Calculated properties

compound & symmetry & system & method & result \\
\hline
Al4 Cu1 Ir3 & P4/mmm & - & PBEsol & ΔE$_f$ -0.8 eV atom⁻¹ \\
Ca3Sb2S4Te2 & R-3m & -0.75% biaxial strain in the (0001) plane & r2SCAN+D3(BJ) & lowest zone-centre optic mode frequency (negative when imaginary) 25.32 cm-1 \\